{"formula": "layered LiNiO2", "sg": "R-3m", "case": "+1.5% (0001) biaxial strain, out-of-plane dimension fixed", "xc": "PET-OMat-S (machine-learned potential)", "E(ε) − E(0) [meV atom⁻¹]": 3.734, "mean in-plane stress σ∥ (positive = tensile) [GPa]": 4.413}
{"formula": "FeRhNi2", "sg": "Pmm2", "xc": "PBE", "net magnetization [μB per atom]": 1.21}
{"formula": "Co6Pd", "sg": "C2/m", "case": "(100) in-plane biaxial strain of -3%", "xc": "MEAM (force field)", "E(ε) − E(0) [meV atom⁻¹]": 24.44, "mean in-plane stress σ∥ (positive = tensile) [GPa]": -11.14}
{"formula": "Na2YAuCl6", "sg": "Fm-3m", "xc": "WC", "remark": "doubtful: it includes the strain energy of another functional's geometry", "E_f [eV per atom]": -1.56}